Calculated properties

When ordered Ga0.25Al0.75 [C2/m] is calculated with vdW-DF, the density of states within about 0.2 eV of the Fermi energy is 0.421 states/eV per atom, the average Fermi velocity is 12.19 10⁵ m/s, the isotropically averaged Drude plasma energy is 11.09 eV and the direction-averaged ρλ is 5.946 10⁻¹⁶ Ω m².
We ran r2SCAN on Ca2MgSe3 [P-3m1] (remark: without LO-TO splitting) and found that its highest-frequency Γ mode without LO–TO splitting is 290 cm^-1.